Simulation summary

According to r2SCAN+rVV10, the band of the symmetric Mo-C stretch of C bonded to three Mo, O and W (mixed with the skeletal bend at C bonded to three Mo, O and W; the higher in wavenumber of 2 such; one mode per cell) at the reacting site after the step W(CO)6 → W(CO)5* + CO* on clean Mo(110) surface (1.1 nm² cell) (remark: not checked against measurements; the product may have lower forms) has an IR intensity per cell with the field normal to the surface of 9.8 km/mol.
At the r2SCAN on r2SCAN+rVV10 geometries level, an Al atom (bonded to 3 C, and to N of the surface) of intact adsorbed AlMe3 on (NH2 + H)/Si(100)-(2×1) (one pair per dimer, all NH2 on one side of the row) (coverage 0.85 per nm²) shows a ground-state QTAIM charge of Al of 2.31 e, an Al Bader charge (core-hole state, incl. hole charge) of 2.39 e and a change in adsorbate Bader electron population from the ground state to the core-hole state (overestimates electron transfer) of 0.18.